Calculated properties

Y6Sb5Se (C2/m), neutral N interstitial, 36-atom cell, from the pure elements by DFT-LDA (remark: doubtful: it includes the strain energy of another functional's geometry) -> defect formation energy -0.39 eV
Ti3InS6 (R-3), neutral Ti self-interstitial, 40-atom cell, from the pure elements by DFT-LDA (remark: doubtful: it includes the strain energy of another functional's geometry) -> defect formation energy -1.12 eV
Ti2CoAl2 (I4mm), neutral Ti-on-Co antisite, 25-atom cell, from the pure elements by r2SCAN meta-GGA -> defect formation energy 1.69 eV
HfWRuC (P-6m2), neutral missing C atom, 32-atom cell, from the pure elements by DFT (PBEsol) -> defect formation energy 1.90 eV
yttrium sesquiselenide (Y2Se3) (C2/m), neutral missing Y atom (site 1 of 3), 30-atom cell, Se-rich by TM (remark: doubtful: it includes the strain energy of another functional's geometry) -> defect formation energy 3.56 eV
SrMg4AgZn2 (R-3m), neutral Zn self-interstitial, 32-atom cell, from the pure elements by r2SCAN meta-GGA -> defect formation energy -0.53 eV
Au5Ag4Zn4 (P-1), neutral missing Au atom (next to 8 Au and 4 Zn), 26-atom cell, from the pure elements by r2SCAN meta-GGA -> defect formation energy 0.48 eV
Sc3ZrSn2 (P-4m2), neutral missing Zr atom, 24-atom cell, from the pure elements by vdW-DF-C09 (remark: doubtful: it includes the strain energy of another functional's geometry) -> defect formation energy 1.86 eV
ZrRu2Sn (P4/mmm), neutral antisite Zr on the Ru sublattice, 32-atom cell, from the pure elements by r²SCAN+rVV10 -> defect formation energy 2.13 eV
SrPd2Al (P63/mmc), neutral Pd-on-Al antisite, 32-atom cell, from the pure elements by r2SCAN meta-GGA (remark: doubtful) -> defect formation energy 1.12 eV
Ba4SrSn3O12 (Im-3m), neutral Sn self-interstitial, 40-atom cell, from the pure elements by DFT (PBEsol) (remark: doubtful) -> defect formation energy -2.18 eV
Ti6Al2P (P-62m), neutral missing Ti atom (13-fold site), 54-atom cell, from the pure elements by optB86b-vdW (remark: doubtful: it includes the strain energy of another functional's geometry) -> defect formation energy 2.88 eV
RbO8 (P4/mmm), neutral Li interstitial, 36-atom cell, Rb-rich by r²SCAN+D3(BJ) (remark: doubtful) -> defect formation energy -2.10 eV
WSn3S4Se4 (R3m), neutral Sn vacancy, 48-atom cell, from the pure elements by DFT (PBEsol) -> defect formation energy 2.55 eV
Ti2SiAsTe2, neutral Si vacancy in a sheet, 24-atom cell, from the pure elements by DFT-LDA (remark: doubtful: it includes the strain energy of another functional's geometry) -> defect formation energy 0.88 eV
Fe5Co7Pt2 (C2/m), neutral Co-on-Fe antisite (next to 8 Co), 28-atom cell, from the pure elements by vdW-DF (remark: doubtful: it includes the strain energy of another functional's geometry) -> defect formation energy 0.41 eV